1. YCrO4F (C2/m): r²SCAN Froehlich coupling parameter of the electron polaron 4.41, e⁻ polaron binding energy 262 meV, polaron effective mass m*_p (electron) 6.5 m_0, valence-band Fröhlich constant 8.81, averaged LO-phonon energy E_LO 56 meV
2. Ga2Te5 (C2/m): r2SCAN+rVV10 wavenumber shift per unit pressure of the highest-lying mode 2.3 cm-1/GPa, mode Grüneisen parameter of the highest-frequency phonon 0.17, minimum phonon Gruneisen parameter with a low-frequency cutoff of 50 cm-1 -0.2, incompressibility 19 GPa